TiTaSiGe (Cm), (010) surface, thickness t = 7.1 Å
functional: PBEsol
density of states N(E) averaged over approximately EF ± 0.2 eV: 0.815 states/eV per atom